Computed values

compound & space group & system & method & remark & surface energy γ [J/m²] \\
\hline
manganese monoselenide & P63mc, No. 186 & (21-30) face & r2SCAN & - & 0.49 \\
Hf2Sb3Te & Pnnm, No. 58 & (011) face & r²SCAN+rVV10 & - & 0.82 \\
LiRuO3 & R3c & (01-12) surface & r2SCAN & may be polar & 1.30 \\
YBiTe & Pnma, No. 62 & (102) face & r²SCAN+rVV10 & - & 0.69 \\
SrLaMnSbO6 & Pc & (11-2) surface & r²SCAN+U & may be polar & 1.14 \\
BaCu2Sb2 & P4/nmm, No. 129 & (110) face & r2SCAN & - & 0.62 \\
Ba2Mg3F10 & C2/m, No. 12 & (11-1) face & r2SCAN & - & 0.73 \\
TiTa6Mo5 & P4/mmm, No. 123 & (106) face & r²SCAN+rVV10 & - & 3.00 \\
Ca2InPN4 & Pmn21, No. 31 & (210) face & r2SCAN & - & 0.92 \\
ErCrTeO6 & P-31c & (0001) surface & r²SCAN+U & - & 1.50 \\
tetragonal Nb5Ge3 & - & (112) face & r2SCAN & - & 2.05 \\
Ba2HfTiO6 & P4mm, No. 99 & (100) face & r2SCAN & - & 1.38 \\
zincospiroffite (Zn2Te3O8) & - & (001) face & r2SCAN & - & 0.38 \\
Cu2ZnGeTe2S2 & C2 & (111) surface & r²SCAN+rVV10 & may be polar & 0.57 \\
MnFe5 & Amm2, No. 38 & (011) face & r2SCAN & - & 2.00 \\
Zr5AlPb2 & I4/mcm, No. 140 & (321) face & r2SCAN & - & 1.59 \\
copper cadmium germanium sulfide & I-42m, No. 121 & (001) face & r2SCAN & may be polar & 1.13 \\
ZnSnAsP & I212121, No. 24 & (010) face & r²SCAN+rVV10 & - & 0.92 \\
TaGa2 & Cmcm, No. 63 & (151) face & r2SCAN & - & 1.73 \\
Hf9W4Se & P63/mmc, No. 194 & (20-21) face & r2SCAN & - & 2.16 \\
HoNiIn5 & P4/mmm, No. 123 & (112) face, non-spin-polarized & r²SCAN+rVV10 & - & 0.90 \\
Th3OsTe2 & C2/m, No. 12 & (021) face & r2SCAN & - & 0.92 \\
Hf2CuGe4 & Cmcm, No. 63 & (111) face & r²SCAN+rVV10 & - & 1.77 \\
La2Ni2Te & P-6m2, No. 187 & (10-11) face, non-spin-polarized & r²SCAN+rVV10 & - & 1.04 \\